Calculated properties

Task: estimate the PBE result for MoCoSi (space group F-43m) (remark: doubtful).
Answer: spin polarisation of the electronic states near the Fermi level 53.21 %

Q: What does PBEsol give for trigonal Zr₂NbN₃ (space group No. 164)?
A: The a is 3.183 Å, the unit cell dimension c is 7.750 Å, the ρ is 7.749 g/cm3, the ⟨d_NN⟩ is 2.237 Å and the minimum interatomic distance is 2.216 Å.

Task: estimate the r2SCAN result for the cubic Ta₄InTe₄Se₄ (0 0 1) surface (space group No. 216) (16.5 Å thin film).
Answer: workfunction 4.9 eV

Q: What does r2SCAN give for the orthorhombic Na₂Te (0 1 0) surface (space group No. 62) (9.6 Å thin film)?
A: The valence band maximum below the vacuum level is 4.4 eV.

Task: estimate the PBE result for neutral Va_Mo (site 2 of 2) in delta-MoN (space group No. 186) (Mo-rich environment, 32 atoms per supercell).
Answer: defect formation enthalpy ΔH_f 1.0 eV

Q: What does MACE-MPA-0+D3(BJ) (machine-learned potential) give for a neutral H interstitial in hexagonal La2O2S (space group P-3m1) (30-atom cell, from the pure elements)?
A: The defect formation enthalpy ΔH_f is 0.1 eV.

Q: What does PET-OMAD-S (machine-learned potential) give for Nb2WMo (space group Cmm2)?
A: The heat of formation is 0.0 eV atom⁻¹.

Q: What does PBEsol give for S_B in orthorhombic BC₂N (space group No. 25) (sublattice concentration 1/8)?
A: The energy of substitution is 9.9 eV.

Task: estimate the vdW-DF-cx result for neutral Pᵢ in rhombohedral InAlPAs (space group No. 160) (-1.5% biaxial strain in the (0001) plane of the ordered structure, 28-atom supercell) (remark: doubtful: the moment doesn't fit the electron count, so bands are partly filled on this k-mesh).
Answer: net spin magnetic moment per cell 0.708 Bohr magnetons and maximum atom-resolved spin moment 0.213 Bohr magnetons

Q: What does PBEsol give for the (110) surface of TiNbCN (space group P4/mmm) (4.4 Å film)?
A: The N(E) within ~0.2 eV of E_F is 0.414 states/eV per atom.

Q: What does PBE give for NaTiAsCl (space group R3m)?
A: The N(E) within ~0.2 eV of E_F is 0.676 states/eV per atom and the ⟨v_F⟩ is 2.644 10⁵ m/s.

Q: What does BLYP give for neutral Nᵢ in cubic Ti (space group No. 225) (27-atom cell, μ_i = μ_i(pure element)) (remark: doubtful: it includes the strain energy of another functional's geometry)?
A: The defect formation enthalpy ΔH_f is -4.0 eV.